compound  symmetry  method  lattice constant a [Å]  crystal density [g/cc]  mean nearest-neighbour (NN) spacing [Å]  minimum first-shell distance around Hg [Å]  longest Hg–X distance (X = first-shell neighbor) [Å]
Be3HgTe4  No. 215  DFT-r2SCAN  5.895  5.982  2.526  2.748  2.748